Calculated properties

We ran r2SCAN+rVV10 on InMe3 adsorbed on Si(100)-(2×1), with one F on each dimer atom (coverage 0.85 per nm², intact) (remark: at best metastable, as a reacted form is lower in r2SCAN+rVV10) and found that its shortest adsorbate–surface In–F distance is 2.53 Å and its largest change in In-C bond length on adsorption is 0.029 Å.